We ran r²SCAN on a neutral Au-on-Th antisite in ThAu2 (space group P6/mmm) (36-atom cell, Th-rich) (remark: doubtful) and found that its formation energy is 3.99 eV.

When the (010) facet of ordered In0.6Ga0.2Al0.2P (space group #44) (film thickness 6.0 Å) is calculated with GGA-PBEsol, the theoretical band gap is 0.25 eV.

We ran LDA on a sheet of Ge2SSe (space group Pmc21) (2 layers) (remark: doubtful) and found that its electron affinity χ is 3.74 eV.

We ran r²SCAN+D3(BJ) on a sheet of Hf2Sn2S3Se5 (space group Cm) (1 layer) and found that its directionally averaged hole effective mass (harmonic mean) is 0.344 mₑ.

When ordered Cd0.8Zn0.2S0.4Se0.6 (space group #44) is calculated with Stillinger-Weber (force field), the lowest zone-center optical phonon frequency (negative if imaginary) is 68.48 cm^-1.

We ran PBE+D3(BJ) on KSrCO3F (space group #187) (remark: doubtful: it includes the strain energy of another functional's geometry) and found that its ΔEf is -2.50 eV/atom.

When the (11-20) facet of HfVN2 (space group #187) (film thickness 5.3 Å) is calculated with LDA, the theoretical band gap is 0.00 eV.

We ran AM05 on the In_Ga^× defect in InGaMgO4 (space group #160) (28-atom host supercell, chemical potentials taken from the elemental phases) (remark: doubtful: it includes the strain energy of another functional's geometry) and found that its formation energy is 1.05 eV.

When the V_Pb^× defect in TaPbS2 (space group #194) (32-atom host supercell, chemical potentials taken from the elemental phases) is calculated with GGA-PBEsol (remark: doubtful), the formation energy is 0.85 eV.

When the O_N defect (site 4 of 8) in GeSi2N4 (space group #6) (site fraction 1/16) is calculated with MACE-MPA-0 (machine-learned potential), the substitutional energy is -1.79 eV.

We ran r²SCAN+SOC on VMoN2 (space group #187) (remark: doubtful: the average over energy may be far from the value at the Fermi level itself, and can even change the other way) and found that its near-Fermi-level density of states (DOS, window half-width ≈ 0.4 eV) is 0.471 states/eV per atom.

When SrZn2AsSb (space group #156) is calculated with MACE-MPA-0 (machine-learned potential), the C44 is 12.56 GPa, the ν_VRH is 0.329, the speed of sound (longitudinal, polycrystalline) is 3.647 km/s, the isotropic aggregate VS is 1.842 km/s and the θD from the mean sound velocity is 209.0 K.